Simulation summary

r²SCAN predicts that Ni substituting for Pt (next to 2 Cu and 10 Pt) in Pt8Cu (I4/mmm) (12.5% Ni) (remark: doubtful) has a total magnetic moment per cell of 1.899 Bohr magnetons.
PBEsol predicts that CdZnTe2 (R3m, #160) (under -3% of biaxial strain in the (0001) plane ({111} on the underlying cubic axes)) has a lattice parameter a of 4.289 angstrom and a cell parameter along the c axis of 22.40 angstrom.
PBEsol predicts that the cesium hydrosulfide (101) surface (I4/m, #87) (12.0 Å film) has a calculated Eg (direct) of 3.304 eV.
PET-MAD-S 1.6 (machine-learned potential) gives Cd4SnGe3As8 (C2, #5) an E_f of -0.2 eV per atom.
AM05 gives the point defect V_Si (q = 0) (4-fold site) in Ca2Ni4InSi3 (P-4m2, #115) (30-atom cell, from the pure elements) (remark: doubtful: it includes the strain energy of another functional's geometry) a formation enthalpy of 1.8 eV.
PBEsol gives the Zr2PtSi2 (100) surface (Immm, #71) (7.6 Å film) a density of states N(E) averaged over approximately EF ± 0.2 eV of 0.761 states/eV per atom.
OFR2 predicts that the point defect Sb_S (site 2 of 5) in CdZn7S5Se3 (P3m1, #156) (1 in 15) (remark: doubtful: it includes the strain energy of another functional's geometry) has a substitution energy E_sub of 2.8 eV.
r2SCAN+SOC predicts that the PbSnS2 (010) surface (C2/m, #12) (16.4 Å film) (remark: doubtful: the cells may differ in a second way, such as a distortion that only some of them made, so their differences needn't come from the stated change) has an ionization energy of 4.5 eV.
PBEsol gives the GaAl4N2P3 (100) surface (I-4m2, #119) (3.6 Å film) a calculated energy band gap of 1.2 eV.
HSE06 gives the point defect Ag_Al (4-fold site) in Bi2Al4O9 (Pbam, #55) (1 in 8) a lattice parameter a of 7.635 angstrom, a b-axis lattice constant of 8.267 angstrom, a cell parameter along the c axis of 5.743 angstrom, a mean dopant-site bond length (CN = 4) of 2.042 angstrom and a relative change in volume per atom of 1.222 %.
HSE06 gives the point defect Sc_Zr in zirconium molybdate (C2/m, #12) (1 in 4) a total magnetic moment per cell of 1 Bohr magnetons and a largest atomic spin magnetic moment of 0.152 Bohr magnetons.
PET-OMat-S (machine-learned potential) gives Pd substituting for Au in Hf4Pt3Au (Pm) (1 in 4) a substitution energy E_sub of -0.4 eV.
BEEF-vdW gives a 2D sheet of CaMnCl4 (P2/m, #10) (1 layer) (remark: doubtful: it includes the strain energy of another functional's geometry) an E_f of -1.9 eV per atom.
r²SCAN predicts that Co8ZnCdSi6 (R3, #146) has a total magnetic moment per atom of 0.3 μ_B/atom.
v2-sregTM gives the point defect Te_P in CaRuFeP2 (I-4m2, #119) (1 in 10) a density of states N(E) averaged over approximately EF ± 0.4 eV of 0.441 states/eV per atom.
PBEsol gives the point defect Bi_Ag (q = 0) (site 2 of 2) in LiAg2BiCl6 (R3, #146) (30-atom cell, from the pure elements) a formation enthalpy of 0.6 eV.
r²SCAN predicts that a neutral As vacancy (site 1 of 4) in Zr3TiAs4 (P3m1) (32-atom cell, from the pure elements) has a formation enthalpy of 3.8 eV.
r²SCAN predicts that CuZn8 (I4/mmm) has a density of states N(E) averaged over approximately EF ± 0.4 eV of 0.294 states/eV per atom.
HSE06 predicts that the point defect Pb_In (6-fold site) in In2Ga2S3Te (Pm, #6) (1 in 8) has a calculated energy gap between occupied and unoccupied states of 0.559 eV, a total magnetic moment per cell of 1 Bohr magnetons and a largest atomic spin magnetic moment of 0.163 Bohr magnetons.
HSE12 predicts that Li4Sr4BiSb3 (I4mm, #107) has a calculated energy band gap of 1.4 eV.
r²SCAN predicts that the ScIrCoGa (110) surface (F-43m, #216) (12.9 Å film) (remark: doubtful: the cells may be in different spin or electronic states, so their differences needn't come from the stated change) has an E_vac − EF of 4.3 eV.
PBEsol predicts that KNaTa2O6 (P4/mmm, #123) has a me* of 0.39 mₑ.
optPBE-vdW gives the point defect Ca_Mg (site 2 of 3) in SrMg9Y2 (C2/m, #12) (1 in 27) (remark: doubtful: it includes the strain energy of another functional's geometry) a substitution energy E_sub of 0.4 eV.
LDA predicts that a 2D sheet of Li2TeI6 has an ionization energy of 6.6 eV.